First-principles data

According to DFT-PBEsol, KSeO₄ (space group P1̄) has a static dielectric constant of 5.7.

At the DFT-PBEsol level, ZnK₂GeCl₆ (space group R3) shows a static dielectric constant of 6.4.

In experiments on Ge3N4 (phase not stated), the static permittivity is 6.5 (film). According to r2SCAN+D3(BJ)-ATM, phenacite-type trigermanium tetranitride (10 GPa) has a static dielectric constant of 9.4.

At the DFT-PBEsol level, K₃RbI₄Br₂Cl₂ (space group P1) shows a static dielectric constant of 8.7.

At the DFT-PBEsol level, Y₂TeSeF₂ (space group C2/m) (under biaxial strain of +1% in the (010) plane) (remark: doubtful) shows a static dielectric constant of 21.2.

According to DFT-r2SCAN, Cs2GeF2Cl4 (space group I4/mmm) has a static dielectric constant of 5.8.

According to DFT-PBEsol, MgNa₂GeTe₄ (space group I4̄) (remark: doubtful) has a static dielectric constant of 13.9.

At the DFT-r2SCAN level, PbCs₂F₆ (space group P3̄m1) (6 GPa) shows a static dielectric constant of 5.6.

At the DFT-PBEsol level, La₂Na₂SeS₃ (space group Cm) shows a static dielectric constant of 14.6.

According to DFT-PBEsol, SnRaO₃ (space group Pm3̄m) (remark: doubtful: two programs disagree under PBEsol) has a static dielectric constant of 19.8.

According to DFT-r2SCAN, ZnBeMgSe₃ (space group P3m1) (+2.4% shear, axes [11̄00] and [0001]) has a static dielectric constant of 8.3.

According to PBEsol+D3(BJ), SrCa3O4 (space group Pm-3m) (+2% biaxial strain in the (001) plane) has a static dielectric constant of 23.6.

At the DFT-PBEsol level, GaZn₂LiO₄ (space group I4̄2m) shows a static dielectric constant of 8.2.

At the DFT-r2SCAN level, ZrHfSiGeO₈ (space group I4̄m2) shows a static dielectric constant of 13.3.

At the DFT (LDA) level, InLi₂Br₃ (space group P4̄m2) (4 GPa) shows a static dielectric constant of 13.9.

According to DFT-PBEsol, SrPbSb2O4Cl2 (space group Amm2) has a static dielectric constant of 18.4.

According to DFT-PBEsol, AuCsTe₃ (space group C2/c) (remark: doubtful) has a static dielectric constant of 24.7.

At the r2SCAN+D4 level, Ca₂SF₂ (space group P3̄m1) shows a static dielectric constant of 8.6.

At the DFT-r2SCAN level, TlAlMo2O8 (space group P-3m1) shows a static dielectric constant of 9.3.

At the DFT-PBEsol level, BeAgVO4 (space group I-4) shows a static dielectric constant of 8.7.

According to DFT-PBEsol, Ba₄Se₃Te (space group I4/mmm) ([110] axis strained uniaxially by +1%) has a static dielectric constant of 14.7.

According to DFT-r2SCAN, AgLi₃Ba₄Sb₄ (space group Imm2) (remark: doubtful) has a static dielectric constant of 19.4.

According to DFT-PBEsol, RbNaS (space group P4/nmm) has a static dielectric constant of 8.7.

At the DFT-PBEsol level, SnLa₂BaO₆ (space group R3) ([0001] axis strained uniaxially by -1.5%) shows a static dielectric constant of 18.7.

At the r2SCAN+D4 level, Zn3CdS4 (space group P-43m) shows a static dielectric constant of 8.7.

In the lab, MgTe (β, wurtzite, P63mc) shows a static permittivity of 6.1. At the DFT-r2SCAN level, magnesium telluride (space group P4₂/mnm) shows a static dielectric constant of 7.1.

According to DFT-PBEsol, Cs₂SI₄ (space group I4/mmm) has a static dielectric constant of 7.8.

According to DFT-PBEsol, Rb₄Br₃I (space group Cmmm) has a static dielectric constant of 5.5.

At the r2SCAN+D3(BJ) level, strontium zincate (space group P3₁21) shows a static dielectric constant of 14.1.

At the DFT-PBEsol level, Zn₄SSe₃ (space group I4̄2m) (+2% [001] uniaxial strain, lateral dimensions fixed) shows a static dielectric constant of 10.3.

According to SOGGA11, HgCdS₂ (space group Pmc2₁) (remark: doubtful) has a static dielectric constant of 13.4.

According to DFT-r2SCAN, K2LiScI2Br4 (space group I4/m) (-1.5% biaxial strain in the (110) plane) has a static dielectric constant of 12.7.